compound & space group & system & functional & remark & result \\
\hline
monoclinic HfO$_2$ & - & complex of Nb at the Hf position and Al at the Hf position, charge state 0 & r²SCAN & - & Bader effective charge of an individual O atom at a distance of 3.8 Å from the defect center -1.32 e; Bader effective charge of an individual Hf atom at a distance of 4.3 Å from the defect center 2.65 e \\
non-crystalline In–Ga–Zn oxide with [In]:[Ga]:[Zn] = 2:3:1 & - & O atom (of a hydroxyl; neighbours In at 2.20 Å (which has 6 O), In at 2.24 Å (5 O), In at 2.26 Å (5 O); H at 0.980 Å; 0.98 Å from the defect) at interstitial H (charge +1; as a hydroxyl; nearest metals Zn at 2.5 Å, Ga at 2.6 Å, In at 2.6 Å, In at 2.7 Å and In at 2.7 Å), broadening = 1 eV, energy calibrated to expt. ZnO peak & r2SCAN with half a core hole & such values missed their lab check; a learned potential made the glass & O K-edge onset energy (σ = 0.25 Mb) 533.39 eV; absorption-weighted mean photon energy ⟨E⟩ at the O K edge from 528 to 548 eV 539.97 eV; E$_{peak}$ (O K-edge XAS, peak 1 of 2) 535.3 eV; O K-edge photoabsorption peak location (no. 2 of 2) 540.1 eV \\
bixbyite In$_2$O$_3$ & - & complex of a missing In atom and N at the O position, at the In site with 6 O neighbors (average distance 2.19 Å), spin moment 1 μB in the +1 charge state and 2 μB in the 0 charge state, with the +1 charge state in a metastable structure & DD-r2SCAN & one charge is never the lowest (negative U); the host also self-traps holes; such values missed their lab check & vertical emission energy for recombination of a valence band hole with the defect in charge state 0 0.64 eV \\
α-Al$_2$O$_3$ & - & complex of N at the O position and Ca at the Al position, ground-state configuration in each charge state & HSE & not checked against measurements & relaxation volume ΔV$_{rel}$ of the 0 charge state 14.6 Å^3; formation energy sensitivity to equibiaxial tensile strain in the (001) plane for the defect with charge 0, ∂E$_{form}$/∂ε -359 meV/%; minimum ∂E$_{form}$/∂ε over orientations, uniaxial tension along [100] with lateral relaxation, charge state 0 -201 meV/%; strain derivative of the defect formation energy for uniaxial stress along [100] (tensile strain positive), charge state 0, maximum over defect orientations -80 meV/% \\
AlRh & Pm$\bar{3}$m, #221 & Pd diffusing by the vacancy mechanism, substitutional on the Rh site, paired with V_Rh & PBEsol on r2SCAN geometries & not checked against measurements & solute–vacancy binding energy (positive = attractive) 0.16 eV \\
the reaction Ti(C6H6)2* → Ti(cyclo[CCHCHCHCHCH])(C6H6)* + H* on Si/Ti-terminated Ti5Si3(0001) & - & - & harmonic transition-state theory on rev-vdW-DF2 & this method missed its lab check on barriers; the program warned about an electronic state & log₁₀ of the forward rate constant k$_f$ (s⁻¹) at 200 °C 12.8; log₁₀ of the forward rate constant k$_f$ (s⁻¹) at 300 °C 12.8; log₁₀ of the forward rate constant k$_f$ (s⁻¹) at 400 °C 12.8; log10 of the site-normalized backward rate constant in s⁻¹ at unit coverages, 300 °C -11.7; log₁₀ of the surface reaction probability per collision from the gas phase at 300 °C 0.0 \\
gaseous Pd(OH)(hfac) & - & name: (hexafluoroacetylacetonato)(hydroxo)palladium & binary-encounter-Bethe (BEB) theory on G0W0 levels//ωB97X-D3(BJ) & not checked against measurements & peak electron-impact total ionization cross section (TICS) 25.7 Å²; electron energy E$_{max}$ at peak ionization cross section 102 eV \\
quartz-type GeO$_2$ & - & S at the O position, total magnetic moment 0 μB for q = +2 and 1 μB for q = +1, metastable configuration at q = +2 & HSE & the same atoms are lower as another defect & mass-weighted displacement ΔQ between charge states +2 and +1 9.86 amu^½ Å; largest single-atom relaxation between charge states +2 and +1 1.16 Å \\
polar o-HfO$_2$ with 3.12% of the cations replaced by Be and 1.56% of the O sites left vacant as compensation & - & film orientation (111), biaxial strain +2%, one Hf$_{31}$BeO$_{63}$ SQS, switching path: uniform, via tetragonal & r2SCAN+rVV10 & the tetragonal structure is distorted & mean anion shift relative to the cation sublattice 0.488 Å; path-averaged effective charge of an anion -1.93 e \\
beta-Ga2O3 & C2/m & S on O's site, charge +3, spin 1/2, on the O site with 3 Ga at a mean 1.91 Å, about C1 symmetry, nucleus: O with 3 Ga at 1.86 to 1.98 Å, 2.7 Å from the atom with the most spin & PBEsol on HSE06 geometries & this charge is never the stable one & ¹⁷O isotropic hyperfine coupling constant -14.3 MHz; uniaxial hyperfine constant b of the oxygen-17 nucleus (A∥ = a + 2b) -14.8 MHz; ¹⁷O C$_Q$ 3.67 MHz; Voronoi spin population of the atom 0.096 electrons \\
Si & - & complex of a substitutional Sn atom and a substitutional Se atom, charge +1, spin 1/2, about C3v symmetry, nucleus: Sn with 3 Si at 2.52 Å and 1 Se at 2.71 Å, part of the defect, 4.15 Å from the atom with the most spin & HSE & probably depends on the cell's size & Voronoi spin population of the atom 0.059 electrons; PAW-sphere s spin population of the atom 0.001 electrons; p-projected spin magnetization within the atom's PAW sphere 0.029 electrons \\
the reaction CH3OH* → CH3O* + H* on Ru(0001) precovered with 1.9 chd per nm² & - & 1.59 nm² cell, chd: 1,3-cyclohexadiene & harmonic transition-state theory on rev-vdW-DF2 & this method missed its lab check on clean surfaces' barriers; any barrier to entering the layer is left out & decadic logarithm of the reactive sticking coefficient at 300 °C in the absence of blocking by the layer -1.5 \\
polar orthorhombic (Pca21) HfO2 with Y on 9.38% of the cation sites and V on 9.38% of the cation sites & - & stress-free, one quasi-random Hf26Y3V3O64 cell, uniform polarization reversal with the polar and spacer layers swapping roles & r²SCAN & not checked against measurements & end-point energy difference of the switching path (final minus initial) at fixed dopant arrangement 13.6 meV per formula unit; spontaneous polarisation along c, taken as half the switched charge 34.7 μC/cm² \\
uncovered (110) face of molybdenum & - & Si atom (bonded to 3 H and N, and to 2 Mo of the surface) of intact adsorbed SiH3(NMe2), adsorption density 0.89 nm⁻² & r2SCAN+rVV10 & at best metastable, as a reacted form is lower & Si-H bond length (min) 1.49 Å; maximum Si–H bond length 1.71 Å; silicon–nitrogen bond length 1.84 Å; distance from adsorbate Si to the bonded surface Mo atom 2.54 Å; vertical offset Δz from the highest non-H atom of the pre-adsorption surface 2.0 Å \\
the reaction NiCp(NO)* → Ni(Cp)* + NO* on Si-terminated NiSi2(111) precovered with 7.8 H per nm² & - & 1.15 nm² cell & harmonic transition-state theory on r2SCAN+rVV10//rev-vdW-DF2 & the same calculation in rev-vdW-DF2 missed its lab check on clean surfaces' barriers; the layer rearranges into a higher form than its reference, and a lower one may exist; may be too fast, as any rise to the separated fragments isn't counted & log₁₀ of the forward rate constant k$_f$ (s⁻¹) at 200 °C 6.2; log₁₀ of the forward rate constant k$_f$ (s⁻¹) at 300 °C 7.3; log₁₀ of the forward rate constant k$_f$ (s⁻¹) at 400 °C 8.1; decadic logarithm of the reactive sticking coefficient at 300 °C in the absence of blocking by the layer -4.5 \\
2H-MoS2 & P63/mmc & C on S's site next to P on S's site, 2H polytype, at the measured lattice, charge -1, atom: P with 1 C at 2.10 Å and 3 Mo at 2.43 Å, part of the defect & r2SCAN ΔSCF & such values missed their lab check, which had only other elements & P 2p BE shift referenced to the phosphorus-on-sulfur defect with charge -1 0.75 eV; P 2p BE shift due to initial-state effects, relative to the P-on-S defect at q = -1 0.64 eV; final-state contribution to the P 2p core-level shift relative to P on the S site in charge state -1 0.11 eV \\
gas-phase reaction HfCp2Cl2 + SiH(OSiH3)3 → HfHCpCl2 + Si(OSiH3)3(cyclo[CHCHCHCHCH]) & - & second reactant: a molecular model of a hydride; surface modeled: silica & ωB97X-D3(BJ) & - & ΔS‡(298 K, 1 bar) relative to separated reactants on the singlet surface -216.9 J/(mol K); change in zero-point energy on going from the free reactants to the singlet transition state 0.4 kJ mol⁻¹ \\
N$_2$OSi$_2$ & Cmc2$_1$, #36 & Au hopping between interstitial positions, path: the lowest for long-range travel along one line, charge -1 & r²SCAN & a rival form or path lies close; not checked against measurements & lowest principal value of the elastic dipole difference, saddle point minus orientation-averaged ground state (positive = expansive) -3.0 eV; ΔP$_2$ (ΔP$_1$ ≤ ΔP$_2$ ≤ ΔP$_3$), principal values of the saddle-point elastic dipole minus the orientation-averaged ground-state dipole, positive = expansive 1.4 eV; ΔP$_{max}$, largest principal elastic dipole of the transition state after subtracting the orientation-averaged ground-state dipole (positive for dilatation of the crystal) 8.1 eV \\
OH-terminated anatase TiO$_2$(001) (4.7 terminal OH nm⁻²) & - & adsorbed product of the step O-H* + SiH2Cl2 → O-SiH2Cl* + HCl, adsorption density 0.78 nm⁻² & r2SCAN on r2SCAN+rVV10 geometries & the real surface's full reconstruction is left out; the product may have lower forms & ΔE$_{vac}$ relative to the adsorbate-free surface 0.16 eV \\
4H-SiC & P63mc & Rh on Si's site, 4H polytype, charge 0, spin 1/2, on the hexagonal site of Si, about Cs symmetry, nucleus: Si with 4 C at 1.84 to 1.89 Å, 3.12 Å from the atom with the most spin, mean of 2 alike & r2SCAN on HSE06 geometries & - & Voronoi spin population of the atom 0.010 electrons \\
C at the coincidence interface of Cu(111) with Mo(110) & - & one solute atom per 1.11 nm², matched at 10:8 surface cells, rotated by 5.3°, Mo strained by 0.3% and -1.7% & r²SCAN & not checked against measurements; an idealized interface, with no sites tried inside the Mo; the conductor would break within itself first & surface segregation energy of an interstitial solute from bulk Cu onto the Cu fracture surface (< 0 when bound) -0.32 eV \\
the third transition state in the aqueous cleavage of the Si-O bond of Si(OSiH3)(OH)F-OSiH3 (a cluster model of SiO2) by HF2⁻ with NH4⁺ & - & 3 further explicit waters, etchant at 1 mol/L, its parts already together, associative path; at this point: Si-O breaks & B3LYP-D4/C-PCM & - & Si–O_LG distance (LG: leaving group) 2.252 Å; magnitude of the imaginary wavenumber 157 cm-1 \\
a-SiO$_2$ (4.1 OH/nm²) & - & band of the Si-O stretch of OH bonded to Si (the 3rd highest in wavenumber of 3 such; one mode per cell) at the reacting site after the step (O)2Hf(NEtMe)2* + H2O → (O)2Hf(NEtMe)(OH)* + HNEtMe (earlier: Hf(NEtMe)4 binds at O-H and loses NEtMe as HNEtMe, then the grafted group loses NEtMe as HNEtMe to another O-H), cell covering 1.5 square nanometres & rev-vdW-DF2 & not checked against measurements; one small patch, and a learned potential made the glass; the product may have lower forms & I$_{IR}$ per cell (E ⊥ surface) 15 km/mol \\
hydroxylated m-ZrO$_2$ (001) bearing 7.5 bridge-bonded OH groups per nm² & - & recoil ejection of OH from the surface, single 7.275 eV recoil event, entire OH fragment knocked perpendicularly away from the surface, initially held by 2 O–Zr bonds with its O atom 0.48 Å lower than the highest atom, lateral cell area 1.07 nm², 0 K & r2SCAN molecular dynamics & - & sum of the sphere-projected local magnetic moments on the OH at 6.06 fs 0.00 μB; sum of the sphere-projected local magnetic moments on the OH at 12.74 fs 0.00 μB; sum of the sphere-projected local magnetic moments on the OH at 20.37 fs 0.00 μB; sum of the sphere-projected local magnetic moments on the OH at 27.59 fs 0.00 μB; sum of the sphere-projected local magnetic moments on the OH at 38.09 fs 0.00 μB; sum of the sphere-projected local magnetic moments on the OH at 49.99 fs 0.29 μB \\
metathesis reaction MoF$_5$ + SiCl$_4$ → MoClF$_4$ + SiCl$_3$F in the gas phase & - & - & r2SCAN-D4//ωB97X-D3(BJ) & not checked against measurements & 298 K activation enthalpy for the doublet channel measured from the separated-reactant asymptote 25.3 kJ mol⁻¹ \\
A-La$_2$O$_3$ & - & complex of N at the O position and Ge at the La position, charge +1, spin 1/2, on the O site with 4 La at a mean 2.39 Å, about C1 symmetry, nucleus: La with 7 O at 2.34 to 2.88 Å and 1 N at 3.04 Å, 3.04 Å from the atom with the most spin & PBEsol on HSE06 geometries & this charge is never the stable one & Voronoi spin population of the atom -0.005 electrons \\
CHCHCC* → C$_2$H$_2$* + C2* on Co/Si-terminated CoSi$_2$(110) & - & - & optB88-vdW//rev-vdW-DF2 & not checked against measurements & reaction energy at infinite separation of the adsorbed species 0.16 eV \\
O$_2$* on hfac-precovered Ir(111) (1.9 hfac/nm²) & - & 1.61 nm² cell, hfac: hexafluoroacetylacetonate & rev-vdW-DF2 & - & net charge of the adsorbed species by Bader analysis -0.74 e; ΔΦ$_{ads}$ 0.03 eV; ω$_{max}$ of the adsorbate (harmonic) 635 cm-1 \\
Hf$_{0.5}$Zr$_{0.5}$O$_2$, tetragonal, S.G. P42/nmc, N on 3.12% of anion sites, compensating O vacancies on 1.56% of O sites & - & coherent with the (111) plane of the polar phase at -2% biaxial strain, in its own most stable orientation, one SQS supercell (Hf$_{16}$Zr$_{16}$O$_{61}$N$_2$) & HSE06 on r2SCAN+rVV10 geometries & not checked against measurements & calculated band gap E$_g$ (counting any defect levels) 5.2 eV \\
gas-phase abstraction Cu(P(CH3)3)(acac) + H → Cu(P(CH2)(CH3)2)(acac) + H2 & - & acac: acetylacetonate & ωB97X-D3(BJ) & - & Hirshfeld charge of Cu in the first product 0.46 e; H–H bond distance (new bond, second product) 0.76 Å; Mayer bond order (MBO) of the H–H bond formed in the second product 1.00 \\
NTa & Fm$\bar{3}$m, #225 & freestanding 0.38-nm-thick (111)-oriented thin film, 3 atomic layers thick, Ta-terminated top and bottom, current in the [1$\bar{2}$1] direction at 300 K & RPBE on rescaled r2SCAN geometries & not checked against measurements & ballistic-limit G/W (chemical potential shift Δμ = -0.2 eV) 4.94 G₀/nm; ballistic-limit G/W (chemical potential shift Δμ = -0.1 eV) 5.17 G₀/nm; ballistic-limit G/W (chemical potential shift Δμ = +0.1 eV) 5.65 G₀/nm; ballistic-limit G/W (chemical potential shift Δμ = +0.2 eV) 5.91 G₀/nm \\
aqueous conversion of [Mn(C2H3O2)(OH)(H2O)4] (distorted octahedral, sextet, ligand bound by 1 carboxyl O) to [Mn(C2H3O2)(OH)(H2O)3] (octahedral, sextet, ligand bound by 2 carboxyl O) & - & balanced by liquid water; ligand, in any protonation state: acetate & LC-ωPBE-D3(BJ)/SMD//B3LYP-D4 with no outer waters & not checked against measurements & standard free energy change ΔG° at 25 °C -18.1 kJ mol⁻¹ \\